Calculated properties

a (100)-oriented LaFe₂Ge₂ surface in I4/mmm, tetragonal (thickness t = 10.2 Å) was studied in optB88-vdW (remark: doubtful), where its density of electronic states g(E) within roughly 0.2 eV on either side of the Fermi level equals 1.451 states/eV per atom.
Co₄Ni₃Cu₅ in Pmm2, orthorhombic was studied in PET-OMat-S (machine-learned potential), where its G_Hill equals 68.02 GPa, its Young's modulus E in the Hill approximation equals 180.9 GPa, its polycrystalline Poisson's ratio ν (Hill average) equals 0.330, its isotropic aggregate VP equals 5.451 km/s, its vt (polycrystal) equals 2.749 km/s and its θD from elastic constants equals 410.0 K.
Within DFT (PBEsol), a neutral Ge vacancy (site 1 of 2) in Ge5SiN8 in I-4 (28-atom cell) is found to have a net magnetic moment of the simulation cell (spin only) of 4 μB and a largest atomic spin magnetic moment of 0.259 μB.
Within r2SCAN meta-GGA, the point defect Cd_Al (site 3 of 4) in W₃Al₅ in Pmmm, orthorhombic (with 20% cadmium) is found to have a density of electronic states g(E) within roughly 0.4 eV on either side of the Fermi level of 0.577 states/eV per atom.
In the lab, NiSi (Pnma) shows a work function of 4.84 eV. a (001)-oriented B20 NiSi surface (thickness t = 6.7 Å) was studied in DFT (PBEsol), where its WF equals 4.7 eV.
CoAgSn₂ in Pmn2₁, orthorhombic was studied in PET-OMat-S (machine-learned potential), where its mean atomic volume equals 20 Å³/atom.
Within DFT (PBE), the point defect V_Hf× in Cs₂HfI₆ in Fm3̄m, cubic (36 atoms per supercell, pure elements as reference) is found to have an energy of formation of 6.9 eV.
Within DFT (PBEsol), Na₂Zn₂AsSb in P4mm, tetragonal is found to have a mean atomic volume of 22 Å³/atom.
Within HSE06 hybrid DFT, Sn3GeTe2Se2 in Cm is found to have a theoretical VBM–CBM gap of 0.0 eV.
ordered InP₀.₅Sb₀.₅ in R3m, rhombohedral was studied in PET-OMat-S (machine-learned potential), where its C44 equals 16.94 GPa.
Sn substituting for As in FeAsS in P21/c (25% Sn) was studied in DFT (PBEsol) (remark: doubtful), where its net magnetic moment of the simulation cell (spin only) equals 0.296 μB and its largest atomic spin magnetic moment equals 0.101 μB.
a (100)-oriented NbO₂ surface in C2/m, monoclinic (thickness t = 6.1 Å) was studied in r2SCAN meta-GGA, where its WF equals 2.7 eV.